Sn5Se6 (C2/m) / DFT-HSE06 / calculated electronic band gap E<sub>g</sub> with SOC included: 0.00 eV
PtInBi (F-43m, no. 216) / DFT-HSE06 / calculated electronic band gap E<sub>g</sub> with SOC included: 0.00 eV